DFT results

- B-ditantalum pentoxide, -1.5% equibiaxial strain in (001), other strain components zero: PBEsol static permittivity 30.6; vs measured: unstrained Ta2O5 (phase not stated): static permittivity = 24 (approximate value)
- Se2TeZn3 (space group No. 44), under biaxial strain of -1.5% in the (001) plane: r²SCAN static permittivity 9.8